compound; space group; functional; separation between the STH level and the top of the valence band [eV]; EST(h⁺) [eV]; self-trapped hole (STH) migration energy [eV]
CsScCl2F2; #123; r2SCAN+rVV10; 3.03; 1.18; 0.31